1. Rb8Au3OBr3 (R-3m, #166): r²SCAN+rVV10 calculated bandgap energy 1.66 eV
2. BiMgCrO5 (P21/c): HSE06 calculated bandgap energy 1.84 eV
3. Li2CeVO4 (I-4m2, #119): HSE06 calculated bandgap energy 2.07 eV
4. Ba2ZrW2N6 (R-3m): HSE06 calculated bandgap energy 1.76 eV
5. Ca5ZnO6 (C2/m, #12): HSE06 calculated bandgap energy 5.15 eV
6. VP2S6 (P1): HSE06 calculated bandgap energy 1.24 eV
7. CoI2F2 (Cmmm, #65): HSE06 calculated bandgap energy 0.11 eV
8. TiBr4 (P21/c): HSE06 calculated bandgap energy 3.76 eV
9. CaPdGe (P-6m2, #187): HSE06 calculated bandgap energy 0.00 eV
10. InAsO3 (R3m, #160): HSE06 calculated bandgap energy 4.29 eV
11. Ca2Ni3PdP4 (P-4m2, #115): HSE06 calculated bandgap energy 0.00 eV
12. CsGaAl2Cl8 (R-3, #148): r²SCAN+rVV10 calculated bandgap energy 4.78 eV
13. yttrium oxide nitrate (Pcca, #54): HSE06 calculated bandgap energy 4.53 eV
14. Na2ThUN4 (P2/m): HSE06 calculated bandgap energy 2.33 eV
15. Cs3KHg2F9 (P-3m1, #164): r2SCAN calculated bandgap energy 0.00 eV
16. C10H12S3 (C2/m, #12): HSE06 calculated bandgap energy 2.70 eV
17. Ca2Pd5Al2Sn (P4/mbm): r2SCAN calculated bandgap energy 0.00 eV
18. BaRh2Zn5 (Immm, #71): r2SCAN calculated bandgap energy 0.00 eV
19. Mg8Au2Ga3 (Cmmm): r2SCAN calculated bandgap energy 0.00 eV
20. ZnCo3Fe8O16 (P-4m2, #115): HSE06 calculated bandgap energy 1.74 eV
21. KFe(CO3)(PO4) (P2_1, #4): r²SCAN+U calculated bandgap energy 0.40 eV
22. CaPbMo2O8 (P-3m1, #164): r2SCAN calculated bandgap energy 3.87 eV
23. (H3O)C2O2Cl3·5H2O (P-1, #2): HSE06 calculated bandgap energy 6.31 eV
24. C17H9Cl2NO3Zn (P-1, #2): HSE06 calculated bandgap energy 2.23 eV